Simulation summary

According to r2SCAN+rVV10, a free-standing (010) slab of nonpolar orthorhombic (Pbcn) Hf0.5Zr0.5O2 with 6 cation layers (indexed with a = 4.9 Å, b = 5.7 Å, c = 5.2 Å, alternating Hf/Zr layers, coverage of 2 H2O per 26 Å² surface cell on each side) (remark: not checked against measurements; it may have no barrier to the lower form; sensitive to the arrangement of H; only metastable) has a mean bond length of O bound to 2 cations (at the face with the lower vacuum level) of 2.00 Å, a mean Bader charge of O bound to 2 cations (at the face with the lower vacuum level) of -1.29 e, a mean bond length of O bound to 3 cations (at the face with the lower vacuum level) of 2.11 Å, a mean Bader charge of O bound to 3 cations (at the face with the lower vacuum level) of -1.34 e, a mean bond length of OH bound to 1 cation (at the face with the lower vacuum level) of 2.10 Å and a mean Bader charge of OH bound to 1 cation (at the face with the lower vacuum level) of -0.70 e.
At the r2SCAN+rVV10 level, an m-HfO2 (-111) slab in vacuum (P21/c, 8 cation layers) (lateral cell dimensions optimized, as-cut areas used, no adsorbates) (remark: not checked against measurements) shows a mean bond length of O bound to 2 cations (at the surface) of 1.97 Å, a mean Bader charge of O bound to 2 cations (at the surface) of -1.21 e, a mean bond length of O bound to 3 cations (at the surface) of 2.13 Å, a mean Bader charge of O bound to 3 cations (at the surface) of -1.33 e, a mean bond length of O bound to 4 cations (at the surface) of 2.18 Å and a mean Bader charge of O bound to 4 cations (at the surface) of -1.35 e.
At the r2SCAN+rVV10 level, a free-standing (111) film of 5 cation layers cut from monoclinic (P21/c) ZrO2 (with 2 H2O taken up on each face per 49 Å² cell) (remark: not checked against measurements) shows a mean bond length of O bound to 2 cations (at the surface) of 2.08 Å, a mean Bader charge of O bound to 2 cations (at the surface) of -1.32 e, a mean bond length of O bound to 3 cations (at the surface) of 2.14 Å, a mean Bader charge of O bound to 3 cations (at the surface) of -1.32 e, a mean bond length of O bound to 4 cations (at the surface) of 2.21 Å and a mean Bader charge of O bound to 4 cations (at the surface) of -1.36 e.